Simulation summary

compound  symmetry  system  theory  total magnetic moment per atom [μB/atom]
NbPt2Ni  C2/m  -  LDA  0.0
L10 VRh  -  in the unit cell of VPt  r2SCAN  0.0
TaFePtPd  I4̄m2  -  r2SCAN  0.5
Cs₃CuF₆  P1̄  under 6 GPa  r²SCAN+D3(BJ)-ATM  0.2